DFT results

zirconium orthosilicate (space group I4₁/amd), La_Zr center, most favourable atomic arrangement for each defect charge | HSEsol (remark: not checked against measurements) | lowest principal value of the defect elastic dipole, q = -1, Fermi energy at the valence-band maximum (expansion positive) 25.0 eV | intermediate principal component of the defect elastic dipole in charge state -1, Fermi energy at the valence-band maximum, positive for a defect that expands the host 25.0 eV | largest principal value of the elastic dipole tensor in charge state -1 with the Fermi level at the VBM (positive for lattice expansion) 26.1 eV
SiCl₄ on clean Si₀.₅Ge₀.₅(100)-p(2×2) with buckled dimers, coverage 0.82 per nm², reacted: split into SiCl3 (on Ge) and Cl (on Si), 1 Si-Cl bond opened | r²SCAN+rVV10 (remark: this method missed its lab check; one random arrangement of the alloy; other products may be lower) | E_ads for reactive adsorption from the gas phase (negative if exothermic) -2.23 eV
O-enriched TiN(001)/monoclinic HfO₂(010)/TiN(001) heterostructure (O excess of 3.7 nm⁻²), interstitial O (1.7 Å into the monoclinic HfO2(010) from the electrode's outer plane; nearest its centre are O at 0.0 Å, Ti at 1.9 Å and Hf at 2.0 Å) in a stack | PBEsol on r²SCAN geometries (remark: atoms' shifts narrowly missed their lab check; one small model of the interface; includes a wider rearrangement of the stack) | change in O 1s binding energy on introducing the defect (initial-state model, single atom, lower in value of 2 kinds of site 3.1 Å from the defect centre) -0.03 eV | initial-state contribution to the defect-induced O 1s binding-energy shift ΔE_B of an individual atom 3.1 Å from the defect center (algebraically higher of 2 distinct shifts at that distance) 0.18 eV | mean initial-state O 1s core-level shift (CLS) in binding energy due to the defect for 2 atoms at 3.2 Å from its centre 0.01 eV | defect-induced initial-state O 1s core-level shift for one atom 3.3 Å from the defect center -0.03 eV | defect-induced initial-state O 1s core-level shift for one atom 3.4 Å from the defect center 0.01 eV | defect-induced initial-state N 1s core-level shift for one atom 3.5 Å from the defect center 0.02 eV
aluminum nitride, Hᵢ–V_N pair, charge -1, spin 1/2, about C1 symmetry, nucleus: Al with 3 N at 1.90 to 1.92 Å, with the most spin | PBEsol on HSE06 geometries | ²⁷Al C_Q -3.19 MHz | Voronoi spin population of the atom 0.171 electrons
corundum (aluminium oxide), Se_O center, overall spin moment 0 μB when the defect charge is +4, 1 μB when it is +3 | HSE (remark: it has rearranged away from the named sites; one charge is never the lowest (negative U); an unsure charge correction; such values missed their lab check) | E(q = +4, R_eq of q = +3) − E(q = +4, R_eq of q = +4) 2.11 eV | Huang-Rhys parameter for charge state +4, from the relaxed geometry of charge state +3 45 | energy of the effective phonon mode at charge +4, 1D configuration coordinate for the +4/+3 transition 42 meV | E(q = +3, R_eq of q = +4) − E(q = +3, R_eq of q = +3) 2.02 eV | Huang-Rhys parameter for charge state +3, from the relaxed geometry of charge state +4 48 | energy of the effective phonon mode at charge +3, 1D configuration coordinate for the +4/+3 transition 36 meV
gas-phase dissociative ionization e⁻ + SiMe2(OSiH3) → SiMe2⁺ + SiH3O + 2 e⁻ | ωB97M-V//ωB97X-D3(BJ) (remark: not checked against measurements) | thermochemical onset at 0 K 12.13 eV
wurtzite Al0.75Sc0.25N with Mg on 8.33% of the cation sites and Hf on 8.33% of the cation sites, stress-free, one quasi-random Al28Sc12Hf4Mg4N48 cell | r²SCAN+rVV10 | effective coordination number around Al 3.9 | d_mean(Al), bond length 1.905 Å | effective coordination number around Hf 4.0 | d_mean(Hf), bond length 2.040 Å | effective coordination number around Sc 4.0 | d_mean(Sc), bond length 2.084 Å
a-Ga-Zn-O (cation ratio Ga:Zn = 1:5), Zn atom (bonded to 4 O at 1.88 to 2.08 Å), no defects, quench #2 | HSE06 on r²SCAN geometries (remark: such values missed their lab check; a learned potential made the glass) | ⁶⁷Zn C_Q 31.5 MHz
substitutional W at the Ir site 2.3 Å below the Al/Ir-terminated IrAl(110) surface | RPBE on rescaled rev-vdW-DF2 geometries (remark: the same calculation in rev-vdW-DF2 missed its lab check on pure metals) | W_Ir defect formation energy with chemical potentials from solid W and solid Ir 2.87 eV | energy of the impurity at this site relative to the same kind of site 4.4 Å deep (negative means more stable here) -0.08 eV
organosilicate glass (SiCOH) with CH3/Si = 1/3 (Si₃₀C₁₀O₅₅H₃₀ model), one HF molecule, transition state at a single cell's bottleneck: centre to nearest atom of the empty glass 1.83 Å, shortest guest–glass separation F···H 2.10 Å | r²SCAN+rVV10 (remark: the glass is a bond-switching model; the gas only turns or shifts at the saddle; a lower path may be missing) | sum of the net Bader charges of the molecule's atoms -0.01 e | intramolecular bond length 0.935 Å | max. glass-atom displacement 0.50 Å | strain energy stored in the glass 0.10 eV
wurtzite AlN with Zn on 16.7% of the cation sites and Hf on 16.7% of the cation sites, (0001) film at +2% biaxial strain, one quasi-random Al32Zn8Hf8N48 cell | DFT-LDA (remark: not checked against measurements) | static dielectric tensor component ε_11 = ε_22 at constant strain (3 ∥ c) 10.18 | static dielectric tensor component ε_33 at fixed strain 15.00
oxygen vacancy near the a-Al₂O₃/a-InGaZnO₄ interface, interface 1, depth 1.2 Å into a-Al₂O₃, CN(Al) = 2, CN(Ga) = 1, Fermi energy at the a-InGaZnO₄ VBM, molecular O₂ as reference | HSE (remark: one site in one model; includes a wider rearrangement of the stack; not converged with the cell's size; a lower structure may be missing; not checked against measurements) | formation energy (q = +2) -1.71 eV
MoO₂I₂* → MoO₂I* + I* on Mo(321) | RPBE//rev-vdW-DF2 (remark: it probably has a faster way to split) | activation barrier relative to the adsorbed reactant 0.15 eV | transition-state energy relative to the gas-phase reactant -4.66 eV
SiO₂ on Si₀.₇₅Ge₀.₂₅(001) pseudomorphic to Si, Si dangling bond (backed by two Si and one Ge, a model of the Pb1 centre) near the interface, 1.0 Å into the Si0.75Ge0.25 from interface 1, total charge 0, reaction: Si• + H2O → Si-OH + H | r²SCAN+rVV10 (remark: one path at one site in one model; the released atom ends up bonded, not free; an end point may not be fully relaxed; not checked against measurements) | ΔE_IS vs. DB⁰ + H₂O(g) -0.52 eV | transition-state energy relative to the isolated neutral dangling bond and gas-phase H₂O 1.39 eV | E_FS − E(DB⁰) − E(H₂O, gas) -0.49 eV
a-In–Ga–Zn–O with cation ratio In:Ga:Zn = 1:3:2, O atom (bonded to 2 In and 2 Ga; 3.36 Å from the defect) at an O vacancy (charge +2; the missing O was bonded to 3 Ga; nearest metals Ga at 1.9 Å, Ga at 1.9 Å, Ga at 2.4 Å, Zn at 2.7 Å and Zn at 3.1 Å) | r²SCAN (remark: such values missed their lab check; a learned potential made the glass) | nuclear quadrupole coupling constant C_Q of ¹⁷O 2.40 MHz | η (EFG) 0.28
polar orthorhombic HfO₂ containing Sn on 6.25% of cation sites and uncompensated V_O on 1.56% of O sites, no applied stress, random alloy modelled by one Hf₃₀Sn₂O₆₃ SQS, single-domain, axis convention: 1 the longest axis, 3 parallel to P on the fluorite-referenced branch | r²SCAN (remark: not checked against measurements) | elastic tensor component C44 91 GPa | elastic tensor component C55 82 GPa | elastic tensor component C66 123 GPa
gas-phase dissociation BH3(NHMe2) → BH3 + HNMe2 | PBE0-D3(BJ)//ωB97X-D3(BJ) (remark: not checked against measurements) | bond dissociation energy (BDE) at 0 K 1.59 eV
the gas-phase ligand exchange Ir(acac)(cod) + Si2H6 → IrH(cod) + CH3C(O)CHC(CH3)OSiH2SiH3, acac: acetylacetonate, cod: 1,5-cyclooctadiene | ωB97M-V//ωB97X-D3(BJ) | Eckart κ(T) for the highest transition state at T = 100 °C 1 | Eckart κ(T) for the highest transition state at T = 200 °C 1 | Eckart κ(T) for the highest transition state at T = 300 °C 1 | Eckart κ(T) for the highest transition state at T = 400 °C 1
one Ti atom on free-standing monolayer 1H-TaS2 with one S vacancy in the upper face, at the transition state for passing through | rev-vdW-DF2 | z (mid-plane of the sheet = 0) -0.74 Å | Bader charge on the Ti atom 1.49 e | μ_Ti (Hirshfeld) 0.00 μB | N↑ − N↓ 0 μB | shortest titanium–sulfur distance 2.27 Å | shortest titanium–tantalum distance 2.91 Å
gas-phase reaction Hf(CH3O)(MeCp)2(CH3) + Si(NH2)4 → Hf(MeCp)2(CH3)(NH2) + Si(NH2)3(OCH3), second reactant: a molecular model of an amino group; surface modeled: silicon nitride | transition-state theory with Eckart tunneling on PW6B95-D3(BJ)//ωB97X-D3(BJ) (remark: not checked against measurements) | base-10 logarithm of the limiting high-pressure rate constant k_∞ in cm³ molecule⁻¹ s⁻¹ at 100 °C -21.7 | base-10 logarithm of the limiting high-pressure rate constant k_∞ in cm³ molecule⁻¹ s⁻¹ at 200 °C -20.7 | base-10 logarithm of the limiting high-pressure rate constant k_∞ in cm³ molecule⁻¹ s⁻¹ at 300 °C -19.9 | base-10 logarithm of the limiting high-pressure rate constant k_∞ in cm³ molecule⁻¹ s⁻¹ at 400 °C -19.4
SiO₂ (amorphous), reaction Si-O + H2 → Si-H + H-O of one molecule with one Si-O bond, attack at the Si of one SiO4 unit, 1.62 Å bond taken as typical, leaving O shared by 2 Si with a bridging angle of 139° | r²SCAN+rVV10 (remark: this method missed its lab check on reaction energies; a learned potential made the glass) | net reaction energy E_rxn (reference: molecule in vacuum and empty glass matrix, negative values favorable) 1.53 eV
gas-phase ligand exchange between SiHCl₃ and Al(C₂H₅)₃ to form SiCl₃CH₂CH₃ and AlH(C₂H₅)₂ | transition-state theory with Eckart tunneling on ωB97M-V//ωB97X-D3(BJ) (remark: not checked against measurements) | common logarithm of the limiting high-pressure reaction probability per collision at 100 °C -17.4 | common logarithm of the limiting high-pressure reaction probability per collision at 200 °C -15.2 | common logarithm of the limiting high-pressure reaction probability per collision at 300 °C -13.7 | common logarithm of the limiting high-pressure reaction probability per collision at 400 °C -12.7
gaseous Ru(O2CH), name: (formato)ruthenium | CCSD(T)//ωB97X-D3(BJ) (remark: not checked against measurements; not a one-electron transition, so may not be a spectrum's first strong band) | E(neutral) − E(anion) with both at the neutral equilibrium geometry 1.13 eV | first VDE of the corresponding monoanion 1.48 eV
2H-MoS2 (P63/mmc) with P on 1% of the S sites (3.7×10²⁰ cm⁻³), bulk layered crystal, periodic array of neutral dopants, at the undoped r2SCAN+rVV10 lattice, no spin-orbit coupling | TASK on r²SCAN+rVV10 geometries (remark: the same calculation in HSE06 missed its lab check; the band edge that is followed isn't the host's outermost in this method) | theoretical band-gap change ΔE_g for jellium hole doping of the pure host to the same carrier concentration 0.003 eV